First-principles data

Crystal & Symmetry & Theory & Calculated band gap [eV] \\
\hline
hafnium tantalum nitride (HfTaN2) & No. 187 & DFT (PBEsol) & 0.00 \\